DFT results

Q: What does PBEsol give for famatinite Cu3SbS4 [I-42m]?
A: The density of states within about 0.4 eV of the Fermi level is 0.324 states/eV per atom.

Q: What does HSE06 give for CsAgC2 [No. 131]?
A: The theoretical widest gap near the Fermi level is 3.466 eV and the theoretical gap between filled and empty levels is 3.466 eV.

Task: estimate the HSE06 result for an Al dopant on a Zn site (Al_Zn) in CaMgYZn [No. 216] (1-in-8 replacement).
Answer: substitution energy -0.34 eV

Q: What does PBEsol give for a Mn dopant on a Fe site (Mn_Fe) (site 2 of 3) in Fe3Pt4Ni [No. 51] (1-in-12 replacement)?
A: The substitution energy is -0.04 eV.